Simulation summary

gaseous ZnMe(OH), name: hydroxo(methyl)zinc; G0W0@ωB97X-D3(BJ)//ωB97X-D3(BJ) (remark: not checked against measurements); binding energy of occupied level 2 (counted from the highest, with levels of like energy grouped): 10.8 eV; binding energy of occupied level 3 (counted from the highest, with levels of like energy grouped): 11.8 eV; binding energy of occupied level 4 (counted from the highest, with levels of like energy grouped): 14.0 eV; binding energy of occupied level 5 (counted from the highest, with levels of like energy grouped): 14.0 eV; binding energy of occupied level 6 (counted from the highest, with levels of like energy grouped): 14.9 eV; binding energy of occupied level 7 (counted from the highest, with levels of like energy grouped): 17.2 eV
gaseous Ga(NH2)3, name: triamidogallium; G0W0@ωB97X-D3(BJ)//ωB97X-D3(BJ) (remark: not checked against measurements); binding energy of occupied level 2 (counted from the highest, with levels of like energy grouped): 10.4 eV; binding energy of occupied level 3 (counted from the highest, with levels of like energy grouped): 12.8 eV; binding energy of occupied level 4 (counted from the highest, with levels of like energy grouped): 15.9 eV; binding energy of occupied level 5 (counted from the highest, with levels of like energy grouped): 16.3 eV; binding energy of occupied level 6 (counted from the highest, with levels of like energy grouped): 25.0 eV; binding energy of occupied level 7 (counted from the highest, with levels of like energy grouped): 25.4 eV
gaseous ZnEt2, name: diethylzinc (DEZ); G0W0@ωB97X-D3(BJ)//ωB97X-D3(BJ) (remark: not checked against measurements); binding energy of occupied level 2 (counted from the highest, with levels of like energy grouped): 10.7 eV; binding energy of occupied level 3 (counted from the highest, with levels of like energy grouped): 12.1 eV; binding energy of occupied level 4 (counted from the highest, with levels of like energy grouped): 12.2 eV; binding energy of occupied level 5 (counted from the highest, with levels of like energy grouped): 12.5 eV; binding energy of occupied level 6 (counted from the highest, with levels of like energy grouped): 12.7 eV; binding energy of occupied level 7 (counted from the highest, with levels of like energy grouped): 14.2 eV
gaseous ZnEt2(AsH3), name: (arsine)diethylzinc; G0W0@ωB97X-D3(BJ)//ωB97X-D3(BJ) (remark: not checked against measurements); binding energy of occupied level 2 (counted from the highest, with levels of like energy grouped): 9.5 eV; binding energy of occupied level 3 (counted from the highest, with levels of like energy grouped): 11.3 eV; binding energy of occupied level 4 (counted from the highest, with levels of like energy grouped): 11.9 eV; binding energy of occupied level 5 (counted from the highest, with levels of like energy grouped): 12.4 eV; binding energy of occupied level 6 (counted from the highest, with levels of like energy grouped): 13.3 eV; binding energy of occupied level 7 (counted from the highest, with levels of like energy grouped): 13.5 eV
gaseous InCl3(NMe3), name: trichloro(trimethylamine)indium; G0W0@ωB97X-D3(BJ)//ωB97X-D3(BJ) (remark: not checked against measurements); binding energy of occupied level 2 (counted from the highest, with levels of like energy grouped): 11.2 eV; binding energy of occupied level 3 (counted from the highest, with levels of like energy grouped): 11.3 eV; binding energy of occupied level 4 (counted from the highest, with levels of like energy grouped): 12.0 eV; binding energy of occupied level 5 (counted from the highest, with levels of like energy grouped): 12.3 eV; binding energy of occupied level 6 (counted from the highest, with levels of like energy grouped): 14.4 eV; binding energy of occupied level 7 (counted from the highest, with levels of like energy grouped): 14.5 eV
gaseous InMe2Cl, name: chlorodimethylindium; G0W0@ωB97X-D3(BJ)//ωB97X-D3(BJ) (remark: not checked against measurements); binding energy of occupied level 2 (counted from the highest, with levels of like energy grouped): 10.8 eV; binding energy of occupied level 3 (counted from the highest, with levels of like energy grouped): 11.0 eV; binding energy of occupied level 4 (counted from the highest, with levels of like energy grouped): 13.8 eV; binding energy of occupied level 5 (counted from the highest, with levels of like energy grouped): 14.4 eV; binding energy of occupied level 6 (counted from the highest, with levels of like energy grouped): 22.1 eV; binding energy of occupied level 7 (counted from the highest, with levels of like energy grouped): 22.1 eV
gaseous GaHMeCl, name: chlorohydrido(methyl)gallium; G0W0@ωB97X-D3(BJ)//ωB97X-D3(BJ) (remark: not checked against measurements); binding energy of occupied level 2 (counted from the highest, with levels of like energy grouped): 11.6 eV; binding energy of occupied level 3 (counted from the highest, with levels of like energy grouped): 11.9 eV; binding energy of occupied level 4 (counted from the highest, with levels of like energy grouped): 12.2 eV; binding energy of occupied level 5 (counted from the highest, with levels of like energy grouped): 14.6 eV; binding energy of occupied level 6 (counted from the highest, with levels of like energy grouped): 15.4 eV; binding energy of occupied level 7 (counted from the highest, with levels of like energy grouped): 22.6 eV
gaseous InMe2(SiH3), name: dimethyl(silyl)indium; G0W0@ωB97X-D3(BJ)//ωB97X-D3(BJ) (remark: not checked against measurements); binding energy of occupied level 2 (counted from the highest, with levels of like energy grouped): 9.4 eV; binding energy of occupied level 3 (counted from the highest, with levels of like energy grouped): 12.3 eV; binding energy of occupied level 4 (counted from the highest, with levels of like energy grouped): 13.0 eV; binding energy of occupied level 5 (counted from the highest, with levels of like energy grouped): 13.7 eV; binding energy of occupied level 6 (counted from the highest, with levels of like energy grouped): 17.5 eV; binding energy of occupied level 7 (counted from the highest, with levels of like energy grouped): 21.5 eV